Computed values

* an isolated pair of neutral Os and Tl atoms, lowest electronic state found, head-on collision, by centre-of-mass energy: scalar-relativistic PBE0 (remark: not checked against measurements) internuclear separation at closest approach for E = 300 eV 1.034 Å, internuclear separation at closest approach for E = 1000 eV 0.788 Å, internuclear separation at closest approach for E = 3000 eV 0.594 Å